crystal; space group; functional; remark; result
cubic Si₅Ge₃; No. 215; M06-SX; doubtful: it includes the strain energy of another functional's geometry; alloy formation energy referenced to the Fd3̄m phases of germanium and silicon 1.838 meV/atom
monoclinic K₃Na₃H₄F₂; No. 8; r²SCAN; -; "mean high-frequency relative permittivity 2.428; isotropically averaged refractive index n(λ → ∞) 1.558"